DFT results

crystal; space group; case; functional; calculated band gap [eV]; lab value
tetragonal Ni2YB2C; I4/mmm; +1.5% shear strain between [001] and [100]; DFT (PBEsol); 0.0; unstrained Ni2YB2C (I4/mmm): band gap 0 eV (a metal, no gap)